Computed values

When CuPd6Te (C2/m) is calculated with r²SCAN, the number of electrons in occupied 4d states per Pd atom is 9.4, the Pd 4d-band center vs. E_F (occupied states) is -2.65 eV, the number of electrons in occupied 3d states per Cu atom is 9.8, the Cu 3d-band center vs. E_F (occupied states) is -1.93 eV, the number of electrons in occupied 5s states per Te atom is 1.7 and the Te 5s-band center vs. E_F (occupied states) is -12.64 eV.